Calculated properties

compound, symmetry, case, functional, remark, result
NbAl3, No. 139, "V in solid solution, chemical potentials bounded by the elemental phases or spontaneous vacancy formation, competing compounds not considered", PBEsol on r²SCAN geometries, the same calculation in r2SCAN missed its lab check; this route is in doubt, "equilibrium Ea for Al-vacancy-assisted diffusion from the ground-state site, Nb-rich 2.73 eV; Q (V_Al mechanism, equilibrium, Al-rich, from the most stable site) 5.56 eV"
RhAl, Pm-3m, "dissolved Sb, rich limits set by the pure elements or spontaneous vacancies, ignoring other compounds", RPBE on r²SCAN geometries, the same calculation in r2SCAN missed its lab check; this route is in doubt, "equilibrium Ea for Al-vacancy-assisted diffusion from the ground-state site, Rh-rich 1.42 eV; Q (V_Al mechanism, equilibrium, Al-rich, from the most stable site) 3.00 eV"
OsAl, Pm-3m, "dissolved Mn, rich limits set by the pure elements or spontaneous vacancies, ignoring other compounds", optB86b-vdW on r²SCAN geometries, the same calculation in r2SCAN missed its lab check, "equilibrium Ea for Al-vacancy-assisted diffusion from the ground-state site, Os-rich 6.86 eV; Q (V_Al mechanism, equilibrium, Al-rich, from the most stable site) 8.82 eV"
AuAl2, No. 225, "Be in solid solution, chemical potentials bounded by the elemental phases or spontaneous vacancy formation, competing compounds not considered", r2SCAN, this method missed its lab check, "equilibrium Ea for Al-vacancy-assisted diffusion from the ground-state site, Au-rich 2.28 eV; Q (V_Al mechanism, equilibrium, Al-rich, from the most stable site) 3.76 eV"
PtAl2, Fm-3m, "dissolved Ta, rich limits set by the pure elements or spontaneous vacancies, ignoring other compounds", r2SCAN, this method missed its lab check, "equilibrium Ea for Al-vacancy-assisted diffusion from the ground-state site, Pt-rich 2.34 eV; Q (V_Al mechanism, equilibrium, Al-rich, from the most stable site) 3.79 eV"
Ni2Al3, No. 164, "Cu in solid solution, chemical potentials bounded by the elemental phases or spontaneous vacancy formation, competing compounds not considered", PBEsol on r²SCAN geometries, the same calculation in r2SCAN missed its lab check; this route is in doubt, "equilibrium Ea for Al-vacancy-assisted diffusion from the ground-state site, Ni-rich 3.13 eV; Q (V_Al mechanism, equilibrium, Al-rich, from the most stable site) 6.19 eV"